{"formula": "interstitial oxygen near the interfaces of SiO2 on the polar basal faces of 4H-SiC", "case": "0.7 Å into the amorphous SiO2 from interface 1, the Si face, (0001), of 4H-SiC against SiO2, bonded to 1 C + 1 Si at charge +2, bonded to 1 Si at charge -2", "xc": "HSE06", "remark": "one site in one model", "net spin moment (charge state +2) [μB]": 0.00, "length of the O atom's shortest bond, to C (charge state +2) [Å]": 1.253, "intrinsic atomic orbital (IAO) charge of the O atom (charge state +2) [e]": -0.35}